DFT results

We ran r2SCAN+rVV10 on Er2ScAs3 (erbium scandium arsenide) (Immm) (remark: 4f moments left out) and found that its net magnetic moment μ is 0.00 μ_B/atom. We ran r2SCAN+rVV10 on Lu2HgSe2S2 (C2/m) and found that its net magnetic moment μ is 0.00 μ_B/atom. When FeCoAlSi (iron cobalt aluminum silicide) (F-43m) is calculated with r2SCAN meta-GGA, the net magnetic moment μ is 0.00 μ_B/atom. We ran HSE06 hybrid DFT on MgTiO2 (magnesium titanium oxide) (R-3m) and found that its net magnetic moment μ is 0.00 μ_B/atom. When CuPS2 (C2/c) is calculated with r2SCAN+rVV10, the net magnetic moment μ is 0.00 μ_B/atom. We ran r2SCAN meta-GGA on BeAl2GeO6 (Pna2_1) and found that its net magnetic moment μ is 0.00 μ_B/atom. We ran r2SCAN meta-GGA on ScCu intermetallic (Cmcm) and found that its net magnetic moment μ is 0.00 μ_B/atom. We ran HSEsol on ordered BeSe0.5S0.5 (P6_3mc) and found that its net magnetic moment μ is 0.00 μ_B/atom.